First-principles data

Compound	Space group	Case	Functional	Remark	Result
La2AsBi	#166	(10-10) slab, 7.7-Å-thick slab	DFT-HSE06	-	calculated band gap 0.00 eV
FeBiO4	#65	neutral hydrogen interstitial defect, simulation box of 24 atoms	PBEsol+DMFT	-	maximum dynamically screened moment of a d shell in the paramagnetic state 4.653 μ_B; largest instantaneous d-shell magnetic moment 4.689 μ_B
CaBi2SnO6	#146	-	GW (G₀W₀@r2SCAN)	-	calculated largest eigenvalue gap in the neighborhood of the Fermi level 4.303 eV; calculated HOMO-LUMO gap 4.303 eV
Sr2CaIr	#62	(010) slab, 4.8-Å-thick slab	r2SCAN+SOC	-	surface energy σ 0.50 J/m²
Hf3WAl8	R3m	Sn substituting for Al (site 2 of 4), 1 in 32	DFT-r2SCAN	-	cell parameter a 5.185 Å; cell length c 25.59 Å; average distance from the impurity site to the 6 nearest atoms 2.703 Å; lattice volume change on a per-atom basis 0.923 %
Li3TbBi2	#164	(11-20) slab, 9.2-Å-thick slab	DFT-PBEsol	-	mean nearest-neighbour distance 2.805 Å; film thickness measured between the outermost atomic centers 7.382 Å; minimum distance between any two atoms 2.697 Å
Pd2Cu2InSn	#107	-	DFT-PBEsol	-	heat of formation -0.27 eV per atom
Fr2KAlCl6	Fm-3m	(110) surface, 11.2 Å film	PET-MAD-S 1.6 (machine-learned potential)	-	surface energy σ 0.24 J/m²
Sc6IrAs2	P-62m	(10-10) surface, 12.6 Å film	r2SCAN+D3(BJ)-ATM+SOC	doubtful: it includes the strain energy of another functional's geometry	surface energy σ 1.11 J/m²
Y4ScAs5	I4/m	(001) surface, 8.5 Å film	DFT-r2SCAN	-	E_vac − EF 3.83 eV
TiGaAl	#141	(001) slab, 18.0-Å-thick slab	DFT-HSE06	-	calculated band gap 0.00 eV
Pt3Ag2	#166	-	PET-OMat-S (machine-learned potential)	-	Hill shear modulus 55.77 GPa; VRH Young's modulus 150.9 GPa; elastic modulus C11 296.1 GPa; elastic modulus C12 122.0 GPa; elastic modulus C13 115.6 GPa; elastic modulus C33 250.3 GPa
LaAu4Ga3	#123	neutral gallium on the gold site, 32-atom cell, μi = μi(pure element)	PET-OMat-S (machine-learned potential)	-	defect formation energy 0.17 eV
Ta6W5Al	#71	(001) slab, 6.8-Å-thick slab	DFT-r2SCAN	-	E_vac − EF 5.01 eV
GaAl3PSb3	#160	(11-20) slab, 8.5-Å-thick slab	DFT-PBEsol	-	ionisation energy 4.98 eV
BaMgSi	#62	(010) slab, 7.1-Å-thick slab	DFT (LDA)	-	E_vac − EF 3.27 eV
AgInSeTe	#160	sulfur substituting for tellurium, 1/7 substitution	DFT-r2SCAN	-	cell parameter a 4.446 Å; cell length c 21.42 Å; average distance from the impurity site to the 4 nearest atoms 2.445 Å; lattice volume change on a per-atom basis -2.434 %
Co3Ga2SnGe	C2/c	-	DFT-PBEsol	doubtful: it relaxed to a cell whose proportions differ from the given one's by over 8%	heat of formation -0.19 eV per atom
Cu2InBi2Se2O4	#139	tungsten substituting for bismuth, 1/8 substitution	r2SCAN+rVV10	-	electronic density of states near the Fermi level (within about 0.4 eV) 0.166 states/eV per atom
KCl2	#12	(010) slab, 8.7-Å-thick slab	DFT-HSE06	-	calculated minimum direct band gap 3.560 eV
Mn2Fe3Pd3Ni2	#99	(110) slab, 3.8-Å-thick slab	DFT-r2SCAN	not the ground state	net spin moment 2.11 Bohr magnetons per atom
Hf5ScRu4Ga2	I4/mmm	-	rev-vdW-DF2	doubtful: it includes the strain energy of another functional's geometry	excess enthalpy over a mechanical mixture of P4/mmm Sc3Ru2Ga and P4/mmm Hf3Ru2Ga -11.83 meV per atom
Ti3C2N	#71	(010) slab, 6.4-Å-thick slab	DFT-HSE06	-	electronic density of states near the Fermi level (within about 0.2 eV) 0.207 states/eV per atom
Mg2Eu	-	(10-10)-oriented film, approximately 11 Å thick, with Sr on the outermost Eu sites	DFT-PBEsol	-	E_vac − EF 2.82 eV